First-principles data

compound, symmetry, case, method, remark, result
interstitial H near the interface of amorphous HfO2 on amorphous SiO2, -, "0.8 Å into the amorphous HfO2 from interface 1, bonded to 1 O at charge +1, bonded to 2 Hf at charge -1", hybrid DFT (HSE06), "one site in one model; the H stays a proton, with its electrons on the stack's own atoms; this method missed its lab check", effective correlation energy U_eff at charge state 0 -2.44 eV
HfN, Fm-3m, "Rh on Hf's site, rich limits set by the pure elements or spontaneous vacancies, ignoring other compounds", DFT (r2SCAN), not checked against measurements, "defect formation energy of dissolved Rh, Hf-rich chemical potentials, bulk Rh reference 3.01 eV; defect formation energy of dissolved Rh, N-rich chemical potentials, bulk Rh reference 2.13 eV"
the reaction Al(CH3CH(CH2)CH3)(acac)* → Al(acac)* + CH3CH(CH2)CH3* on Al/Ru-terminated RuAl(110), -, acac: acetylacetonate, optB88-vdW//rev-vdW-DF2, the same calculation in rev-vdW-DF2 missed its lab check, activation barrier relative to the adsorbed reactant 1.09 eV
substitutional Mo on the Al site near the interface of amorphous Al2O3 on monolayer MoS2, -, "4-coordinated site (all O) in amorphous Al2O3, 2.9 Å away from interface 1", r2SCAN+rVV10, one site in one model; not converged with the cell's size; the same calculation in HSE06 missed its lab check, effective correlation energy U_eff at charge state +2 1.44 eV
fluorinated anatase TiO2 (101) slab with 10.3 F atoms per square nanometre, -, "reaction TiI* + 3 F* → Ti vacancy + TiF3I(g) at a top Ti atom (originally bonded to 4 O and 2 F), 1.16 nm² supercell", ωB97M-V//r2SCAN+rVV10, not checked against measurements, energy required for desorption of the etch product 3.66 eV
clean Ru(0001), -, "band of the rock of CH3 bonded to C (mixed with the skeletal bend at N bonded to two C and Ru; the 5th highest in wavenumber of 5 such; one mode per cell) at the reacting site after the step SiH3(NiPr2) → SiH3* + NiPr2*, 1.0 nm² surface cell", DFT-PBEsol, not checked against measurements; the product may have lower forms, infrared intensity per cell for polarization perpendicular to the surface 0.0 km/mol
"dimerized Si(100) (2×1) with a monolayer of F, one on each dimer atom", -, "F atom (in C4F5; bonded to C; F-C 1.31 Å; one of 4 alike) of reacted hexafluorobutadiene (split into C4F5 (on Si) and F (on Si)), at a coverage of 0.85/nm²", r2SCAN+rVV10, other products may be lower, height above the topmost non-hydrogen atom of the adsorbate-free surface 2.3 angstrom
gaseous PtMe, -, name: methylplatinum, G0W0@ωB97X-D3(BJ)//ωB97X-D3(BJ), not checked against measurements, "EB of occupied level 1 (numbered from the HOMO, degenerate levels grouped) 8.5 eV; EB of occupied level 2 (numbered from the HOMO, degenerate levels grouped) 8.7 eV; EB of occupied level 3 (numbered from the HOMO, degenerate levels grouped) 9.0 eV; EB of occupied level 4 (numbered from the HOMO, degenerate levels grouped) 9.2 eV; EB of occupied level 5 (numbered from the HOMO, degenerate levels grouped) 11.6 eV; EB of occupied level 6 (numbered from the HOMO, degenerate levels grouped) 11.9 eV"
4H-SiC, P63mc, "S on C's site next to Si on C's site, 4H polytype, charge +2, C1 symmetry, local vibrational mode: the 3rd highest of 3, mainly a stretch of Si-Si, in a phonon gap", RPBE at r2SCAN's lattice, "its lab check passed, but had no case like this", vibrational frequency in the harmonic approximation 638 1/cm
amorphous GeS2, -, "reaction Ge-S + H2S → Ge-SH + H-S of one molecule with one Ge-S bond, at one 2.21 Å bond picked as typical, with the attacked Ge bonded to 4 S, and the leaving S to 2 Ge at an angle of 98° to the bond", r2SCAN+rVV10, this method missed its lab check on reaction energies; a learned potential made the glass, "ΔrE relative to the infinitely separated molecule and glass, negative if exoergic 0.64 eV"
gaseous CoCp(PMe3)⁺, -, cation of: (cyclopentadienyl)(trimethylphosphine)cobalt, ωB97M-V//ωB97X-D3(BJ), -, ground-state spin multiplicity (2S + 1) 4
"hydroxylated monoclinic HfO2(-111), with 2.3 terminal OH and 2.3 bridging OH per nm²", -, "band of the O-H stretch of hydrogen-bonded OH bonded to two Hf (one mode per cell) at the reacting site after the step OH* + MeSO3H → O3SMe* + H2O, 1.3 nm² cell", DFT-PBEsol, "not checked against measurements; the product may have lower forms; rough, from few k-points", "infrared intensity per cell, sum of the two in-plane polarizations 390 km/mol"
InAlP2 in the P-4m2 structure with 6.25% substitution of Al by C (6.8×10²⁰ cm⁻³), -, "ordered alloy, neutral dopants (periodic supercell), pristine r2SCAN lattice, site symmetry Cs, spin-orbit coupling excluded", DFT (r2SCAN), "not checked against measurements; another form is close in energy, and other methods may prefer it", shift on doping of the fourth-lowest level into which the conduction band edge splits (minority spin) 0.182 eV; spectral weight of the fourth-lowest level into which the conduction band edge splits (minority spin) 26 %
gas-phase DEA pathway from AlH2(NiPr2) to the fragment anion NiPr2⁻ and its neutral counterpart AlH2, -, -, CCSD(T)//ωB97X-D3(BJ), not checked against measurements, reaction threshold energy from thermochemistry at 0 K 3.22 eV
Al2MgO4 spinel, -, Er_Al, DFT (r2SCAN), -, "Q_Bader(Er), q = 0 2.12 e"
cubic diamond (C), -, "Mg_C–Sn_C complex, charge -1, spin 1/2, about C1 symmetry, nucleus: C with 4 C at 1.45 to 1.55 Å, 4.37 Å from the atom with the most spin", r2SCAN on HSE06 geometries, in a test radical the isotropic part was over 25% off the all-electron value, ¹³C isotropic hyperfine parameter a_iso 20.2 MHz; ¹³C anisotropic hyperfine parameter b (A∥ = a + 2b) 1.34 MHz
"Pca2₁ HfO2 with 3.12% Be on cation sites, compensated by vacancies on 1.56% of O sites", -, "(111)-oriented film at -2% epitaxial strain, biaxial, one Hf31BeO63 special quasirandom structure, uniform switching in which polar layers become spacers and vice versa", HSE06 on r2SCAN+rVV10 geometries, -, calculated band gap Eg (at the transition state) 5.88 eV
HfO4Zr, Pc, "Au_Hf, total magnetization (μB): 0 for q = +1, 1 for q = 0", hybrid DFT (HSE06), "the host also self-traps holes; such barriers missed their lab check, and real ones can be far lower", classical hole capture barrier at charge 0 from the configuration coordinate diagram 0.00 eV; Marcus barrier for valence-band hole capture by the 0 charge state 0.01 eV
Ta–N bond cleavage in TaO(OH)2-NHTaO(OH)2 (a cluster model of an oxidized tantalum nitride surface) by HF2⁻ in aqueous solution, -, "3 additional explicit water molecules, 1 M etchant, pathway in which the metal first binds the incoming group", ωB97M-V/SMD//B3LYP-D4, "this method missed its lab check; includes the metal's uptake of water; the metal may hold too few waters; forms with a further bridge, which can be much lower, were left out", "free energy of the Ta–F bond-forming transition state TS1 relative to the isolated reactants at 25 °C -96.3 kJ mol⁻¹; free energy of intermediate 1 (bond not yet cleaved, new ligand other than water bound to the metal) at 25 °C with respect to the separated reactants -159.8 kJ mol⁻¹; free energy of the second transition state (Ta–F bond formation and hydrogen transfer) with respect to the isolated reactants at 25 °C -121.9 kJ mol⁻¹; second-intermediate free energy referenced to the free reactants (bond not yet broken, entering group other than water bonded to the metal, 25 °C) -186.0 kJ mol⁻¹; G(TS3, Ta-N breaking) − ΣG(isolated reactants) at 25 °C -140.1 kJ mol⁻¹"
Mg-doped antipolar orthorhombic Pbca Hf0.5Zr0.5O2 with 6.25% Mg on the cation sites and 3.12% charge-compensating O vacancies on the O sites, -, "in-plane lattice fixed to the polar phase's (111) plane at -2% biaxial strain, most stable orientation of this phase, one Hf15Zr15Mg2O62 special quasirandom structure", r2SCAN+rVV10, -, "effective coordination number around Mg 5.7; d_mean(Mg), bond length 2.100 angstrom; effective coordination number around Hf 6.7; d_mean(Hf), bond length 2.115 angstrom; effective coordination number around Zr 6.6; d_mean(Zr), bond length 2.129 angstrom"
bare TiN(100), -, "surface Ti atom (bonded to 5 N, and to C of the adsorbate; 0.1 Å below the adsorbate-free surface's top heavy atom) beside intact adsorbed CH2, coverage 0.86 per nm²", RPBE ΔSCF on r2SCAN+rVV10 geometries, "its lab check passed, but had no case like this; its calibration, in a metal, may not carry over", "binding energy of the Ti 2p3/2 photoemission line (zero at the Fermi level, calibrated using one measured line) 454.87 eV"
wurtzite-phase Zn0.67Mg0.33O (0001) layer between two grounded C-terminated TiC (111) contacts, -, "rock-salt TiC contacts strained to fit a film 8 cation layers thick, ordered alloy with the less common cation in zigzag chains, single polarization domain", PBEsol on r2SCAN+rVV10 geometries, the same calculation in HSE06 missed its lab check; the electrode is strained by up to 6.1%; an electrode reconstructed; an interface reacted; a band edge may be pinned at the Fermi level, electron barrier height for polarization directed away from the interface 1.13 eV; Schottky barrier for electrons ΦBn (P toward the contact) 0.05 eV; hole barrier height for polarization directed away from the interface 0.52 eV; hole injection barrier at the electrode to which the polarization points 1.60 eV
cubic CdTe, -, "Na_Cd–V_Cd complex, ground-state configuration in each charge state", DD-r2SCAN, the pair may not be bound; not checked against measurements, ε(-/3-) − Ev 1.16 eV; rate of change with pressure of ET − EV for the (-1/-3) level -4 meV/GPa; pressure coefficient of EC − ε(-1/-3) 88 meV/GPa
Al(CH3CH(CH2)CH3)3* + ZrI4* → Al(CH3CH(CH2)CH3)3I* + ZrI3* at the Al-terminated D0_23-type ZrAl3(110) surface, -, -, harmonic transition-state theory on r2SCAN+rVV10//rev-vdW-DF2, "the same calculation in rev-vdW-DF2 missed its lab check on barriers; an adsorbate has partly split; only an estimate, as no saddle converged; a reactant or product has no intact minimum", "log10 of the reverse rate constant in s⁻¹ at 300 °C, per site at unit coverages 5.3"